Q: What does non-SCC DFTB (tight binding) give for SiO2 (P6222) (-3% biaxial strain in the (0001) plane, other dimensions held)?
A: The strain-induced change in total energy is 22.52 meV atom⁻¹ and the average in-plane stress (tensile positive) is -9.603 GPa.

Q: What does MS2 give for Ti3PtAl4 (#6) (remark: doubtful: it includes the strain energy of another functional's geometry)?
A: The formation energy from the elements is -0.50 eV/atom.

Q: What does PBE give for ordered Al0.875Ga0.125P0.5As0.5 (#25)?
A: The hole conductivity effective mass (directional harmonic mean) is 0.267 m_0.

Task: estimate the PBE result for Sc3Ta3Bi2 (Amm2) (at 2 GPa).
Answer: a 5.011 angstrom, lattice parameter b 6.188 angstrom, c-axis length 10.79 angstrom, ρ 10.88 g/cm^3 and ⟨dNN⟩ 2.940 angstrom